DFT results

DFT-PBEsol gives the (100) surface of WPt4Cu3 (I4/mmm) (3.9 Å film) a density of states within about 0.2 eV of the Fermi energy of 0.797 states/eV per atom.
DFT-PBEsol gives a (001) film of Sc3Se (about 8 Å thick) a density of states within about 0.2 eV of the Fermi energy of 1.248 states/eV per atom.